{"formula": "Mn2W", "sg": "Fd-3m, No. 227", "case": "Fe substituting for Mn, substitution level 1/16", "xc": "HSE06", "ΔE_sub [eV]": -0.35}
{"formula": "rock-salt CrN", "sg": "Fm-3m, No. 225", "case": "As substituting for Cr, substitution level 1/16", "xc": "HSE06", "remark": "not the ground state", "ΔE_sub [eV]": 4.09}
{"formula": "CdCaPH", "sg": "P63mc, No. 186", "case": "Sc substituting for Ca, substitution level 1/8", "xc": "PET-MAD-S 1.6 (machine-learned potential)", "ΔE_sub [eV]": 0.57}
{"formula": "TlScK2I6", "sg": "R3, No. 146", "case": "Te substituting for I (site 2 of 2), substitution level 1/24", "xc": "PET-OMat-S (machine-learned potential)", "ΔE_sub [eV]": 1.87}
{"formula": "AlGa3NP3", "sg": "Pmm2, No. 25", "case": "Si substituting for Ga (site 3 of 3), substitution level 1/12", "xc": "MACE-MPA-0 (machine-learned potential)", "ΔE_sub [eV]": 0.43}
{"formula": "α-Co", "sg": "P63/mmc, No. 194", "case": "Ga on a lattice site, substitution level 1/36", "xc": "r2SCAN", "ΔE_sub [eV]": -0.15}
{"formula": "InPd6Sb", "sg": "P-6m2, No. 187", "case": "Pb substituting for In, substitution level 1/6", "xc": "PBEsol", "ΔE_sub [eV]": 0.91}
{"formula": "Ca2CuO3", "sg": "Immm", "case": "Te substituting for Ca, 1 in 10", "xc": "HSE06", "ΔE_sub [eV]": 5.47}
{"formula": "ZrNbCN", "sg": "P3m1", "case": "Hf substituting for Zr (site 3 of 3), 1 in 12", "xc": "PBEsol", "ΔE_sub [eV]": -0.02}
{"formula": "Pt4TiS3Se7", "sg": "P3m1, No. 156", "case": "As substituting for S (site 1 of 3), substitution level 1/9", "xc": "rev-vdW-DF2", "remark": "doubtful: it includes the strain energy of another functional's geometry", "ΔE_sub [eV]": 0.61}
{"formula": "IrN2", "sg": "P21/c", "case": "Ru substituting for Ir, 1 in 12", "xc": "SG4", "remark": "doubtful: it includes the strain energy of another functional's geometry", "ΔE_sub [eV]": -0.01}
{"formula": "Ti3Zn2O", "sg": "P4132", "case": "Al substituting for Zn, 1 in 8", "xc": "HSE06", "ΔE_sub [eV]": -0.76}
{"formula": "IrNaK2H6", "sg": "Fm-3m, No. 225", "case": "Ti substituting for Ir, substitution level 1/4", "xc": "BLYP", "remark": "doubtful: it includes the strain energy of another functional's geometry", "ΔE_sub [eV]": 1.87}
{"formula": "Ag3Zn2Al6", "sg": "R-3m", "case": "Sn substituting for Al (next to 9 Al and 3 Zn), 1 in 24", "xc": "PET-OMat-S (machine-learned potential)", "ΔE_sub [eV]": 0.76}
{"formula": "FeCr3Mo2", "sg": "R-3m, No. 166", "case": "W substituting for Mo, substitution level 1/8", "xc": "HSE06", "ΔE_sub [eV]": -0.12}
{"formula": "AsP3", "sg": "R3m, No. 160", "case": "Se substituting for As, substitution level 1/16", "xc": "LDA", "remark": "doubtful: it includes the strain energy of another functional's geometry", "ΔE_sub [eV]": 0.92}
{"formula": "ordered Ge0.5625Si0.4375", "sg": "P3m1, No. 156", "case": "As substituting for Ge (site 6 of 9), substitution level 1/27", "xc": "PBEsol", "ΔE_sub [eV]": 0.46}
{"formula": "CaC2-type BaO2", "case": "Si substituting for O, substitution level 1/16", "xc": "HSE06", "remark": "doubtful: it includes the strain energy of another functional's geometry", "ΔE_sub [eV]": 4.01}
{"formula": "2H-WTe2", "case": "Zr substituting for W, substitution level 1/8", "xc": "vdW-DF", "remark": "doubtful: it includes the strain energy of another functional's geometry", "ΔE_sub [eV]": -2.14}
{"formula": "ordered Sn0.4Ge0.6", "sg": "C2, No. 5", "case": "Mn substituting for Sn (next to 2 Ge and 2 Sn), substitution level 1/12", "xc": "r2SCAN", "ΔE_sub [eV]": 1.21}
{"formula": "ReO2F3", "sg": "P21/c, No. 14", "case": "N substituting for O (site 2 of 2), substitution level 1/16", "xc": "r2SCAN", "remark": "doubtful: it includes the strain energy of another functional's geometry", "ΔE_sub [eV]": 4.53}
{"formula": "B2 CoSi", "case": "Mn substituting for Co, substitution level 1/16", "xc": "r2SCAN", "ΔE_sub [eV]": -0.24}
{"formula": "Al3Au2Y3", "sg": "P31m, No. 157", "case": "Pd substituting for Au, substitution level 1/6", "xc": "r2SCAN", "ΔE_sub [eV]": -0.12}
{"formula": "alpha-AlTi3C2", "case": "Sn substituting for Ti (3-fold site), substitution level 1/24", "xc": "r2SCAN", "ΔE_sub [eV]": 4.03}
{"formula": "Rh4ScLa2Ge3", "sg": "C222, No. 21", "case": "Bi substituting for Ge (8-fold site), substitution level 1/9", "xc": "PET-OMat-S (machine-learned potential)", "ΔE_sub [eV]": 0.63}
{"formula": "Co2Al5", "sg": "P63/mmc", "case": "Ga substituting for Al (next to 10 Al and 3 Co), 1 in 20", "xc": "PBEsol", "ΔE_sub [eV]": 0.21}
{"formula": "GaAgPtMg", "sg": "F-43m, No. 216", "case": "Li substituting for Mg, substitution level 1/8", "xc": "HSE06", "ΔE_sub [eV]": 0.05}
{"formula": "Pb4Sn2S3Te3", "sg": "P3m1", "case": "Ga substituting for Sn (next to 3 S and 3 Te), 1 in 6", "xc": "SCAN+rVV10", "remark": "doubtful: it includes the strain energy of another functional's geometry", "ΔE_sub [eV]": 0.52}
{"formula": "Ga3InSe2S2", "sg": "P-3m1, No. 164", "case": "Ge substituting for Ga (next to 1 Ga and 3 Se), substitution level 1/18", "xc": "r2SCAN+rVV10", "ΔE_sub [eV]": 1.99}
{"formula": "NbCs2ClI5", "sg": "I4mm, No. 107", "case": "F substituting for Cl, substitution level 1/4", "xc": "LDA", "remark": "doubtful: it includes the strain energy of another functional's geometry", "ΔE_sub [eV]": -1.67}
{"formula": "MgCa2S3", "sg": "P-3m1, No. 164", "case": "Li substituting for Mg, substitution level 1/4", "xc": "PBEsol", "ΔE_sub [eV]": 2.02}
{"formula": "W3La2O12", "sg": "C2/c, No. 15", "case": "Cd substituting for La, substitution level 1/4", "xc": "revTPSS", "remark": "doubtful: it includes the strain energy of another functional's geometry", "ΔE_sub [eV]": 9.24}